We ran PBEsol on a (100)-oriented surface of B19 IrMo (film 11.1 angstroms in thickness) and found that its density of states N(E) averaged over approximately EF ± 0.2 eV is 0.870 states/eV per atom.
We ran PBE0@PBE on the (010) surface of GeSi2 in C2/m (7.8 Å film, hydrogen-capped) and found that its calculated smallest valence-to-conduction band gap at the same k-point is 2.536 eV.
We ran HSE06@PBE on a 2D slab of MoSSe in Cm (2L) and found that its calculated smallest valence-to-conduction band gap at the same k-point is 1.903 eV.
We ran LDA on a (010)-oriented surface of SnGe₃Se₂Te₂ in Cm (film 10.3 angstroms in thickness) (remark: doubtful: it includes the strain energy of another functional's geometry) and found that its surface energy is 0.44 J/m^2.
We ran SevenNet-l3i5 (machine-learned potential) on rosiaite-type PbSb₂O₆ and found that its formation enthalpy is -1.43 eV atom⁻¹.
When a (010)-oriented surface of ZrHfSe₄ in P2₁/m (film 7.9 angstroms in thickness) is calculated with PBE, the calculated smallest valence-to-conduction band gap at the same k-point is 0.781 eV.
We ran MACE-MPA-0 (machine-learned potential) on ZnMg₃S₃Te in Amm2 and found that its vt (polycrystal) is 2.268 km/s and its θD from the mean sound velocity is 260.1 K.
When a (0001)-oriented surface of SnMn₃ in P6₃/mmc (film 6.5 angstroms in thickness) is calculated with LDA, the net magnetic moment μ is 2.21 μ_B/atom.
When a neutral In-on-Al antisite (InAl) in AlInLi₂S₄ in I4̄ (32-site supercell, all Δμ = 0 relative to the elemental phases) is calculated with MACE-MPA-0+D3(BJ) (machine-learned potential), the energy of formation is 1.47 eV.
When a 2D slab of 3R-WS₂ in R3m (4L) is calculated with rev-vdW-DF2, the cleaving energy is 0.40 J/m^2.
When a neutral native Se interstitial (Seᵢ) in HfSSe in P3m1 (27-atom supercell at +1.5% (0001) epitaxial strain) is calculated with HSEsol, the calculated largest energy gap near the Fermi level is 1.418 eV and the calculated occupied-unoccupied gap is 1.418 eV.
We ran MACE-MPA-0 (machine-learned potential) on Ti₂GeNiSi₂ in C2 and found that its volume is 14.2 Å³/atom.
When Fe₂AsCl in P4mm is calculated with SCAN, the density of states N(E) averaged over approximately EF ± 0.4 eV is 0.500 states/eV per atom, the DOS spin polarization near EF is -9.07 % and the maximum site-projected spin moment is 2.637 μ_B.
We ran WC on RuCoWZr₃Si₃ in Pm and found that its density of states N(E) averaged over approximately EF ± 0.4 eV is 0.502 states/eV per atom.
When cubic BSb is calculated with PBEsol, the optical birefringence (extraordinary minus ordinary) is 0.000.
We ran PBE on a 2D slab of orthorhombic GeS in Pnma (1 ML) and found that its CBM effective mass is 0.27 m0.
We ran PBE on a neutral Ge vacancy in GeSiC2 in R3m (28-atom cell, from the pure elements) and found that its energy of formation is 4.01 eV.
We ran LDA on a (100)-oriented surface of SnSi₂Ge₃ in I4̄m2 (4.1 Å film with H-terminated surfaces) and found that its electron affinity is 3.12 eV.
We ran PBEsol on a (100)-oriented surface of Si₃C in Pmn2₁ (film 8.4 angstroms in thickness) and found that its work function Φ is 4.87 eV.
When Sb substituting for S (next to 3 Ta) in TaMoS4 in P-6m2 (1 in 16) is calculated with rev-vdW-DF2, the ΔE_sub is 2.42 eV.
When the (110) surface of InP (F-43m) is measured, the electron affinity is 4.38 eV (single crystal, (110) face, photoelectric threshold minus gap). We ran PBE on the (110) surface of zinc-blende InP in F-43m (8.4 Å film) and found that its electron affinity is 4.02 eV.
We ran PBE on ZnHg₂Te₃ in C2 and found that its calculated largest energy gap near the Fermi level is 0.556 eV and its calculated occupied-unoccupied gap is 0.556 eV.
When a (101̄0)-cut slab of MgTe (≈7-Å-thick layer) is calculated with r2SCAN, the ionization energy is 5.94 eV.
When a (010)-oriented surface of Li₄GeSiS₆ in Cm (film 11.8 angstroms in thickness) is calculated with HSEsol, the calculated smallest valence-to-conduction band gap at the same k-point is 3.570 eV.
We ran PBEsol on a (100)-oriented surface of Fe₅Mn in P2/m (film 7.2 angstroms in thickness) (remark: doubtful) and found that its surface energy is 3.17 J/m^2.
Experiment gives Zr (α (hcp), P63/mmc) a mean surface energy of 1.9 J/m². When the (10-11) surface of alpha-Zr in P63/mmc (9.9 Å film) is calculated with MEAM (force field), the surface energy is 2.41 J/m^2.
We ran LDA on a (100)-oriented surface of pyrite PdSe₂ (film 9.3 angstroms in thickness) and found that its density of states N(E) averaged over approximately EF ± 0.2 eV is 0.411 states/eV per atom.
When a neutral Nb-on-W antisite (NbW) in WNbS₂Se₂ in P3m1 (24-site supercell, all Δμ = 0 relative to the elemental phases) is calculated with PBE+D3(BJ), the energy of formation is -0.83 eV.
When a neutral native O interstitial (Oᵢ) in GeSi₃O₈ in Cmmm (24-site supercell, all Δμ = 0 relative to the elemental phases) is calculated with PBE (remark: doubtful: it includes the strain energy of another functional's geometry), the energy of formation is 5.00 eV.
We ran PBE on a (100)-oriented surface of Rh₂GeSi in Pmn2₁ (film 8.0 angstroms in thickness) and found that its surface energy is 1.50 J/m^2.
We ran TPSS on BiY₃O₄Se₂ in Amm2 and found that its CBM effective mass is 0.91 m0.
We ran LDA on a (112̄0)-cut slab of ZrHf (ca. 8 Å thick, outermost hafnium exchanged for magnesium) and found that its density of states N(E) averaged over approximately EF ± 0.2 eV is 1.169 states/eV per atom.